[r2SCAN] Au2Zn3 [I4/mmm]: volumetric mass density = 12.69 g/cc, E_hull (compound itself excluded from the hull) = 13 meV atom⁻¹, cohesive energy = 2.45 eV per atom, DOS at EF = 0.26 per eV per atom
[r2SCAN+rVV10] Mo2CuLiN4 [R3m]: volumetric mass density = 6.73 g/cc, E_hull (compound itself excluded from the hull) = 200 meV atom⁻¹, cohesive energy = 5.06 eV per atom, DOS at EF = 0.45 per eV per atom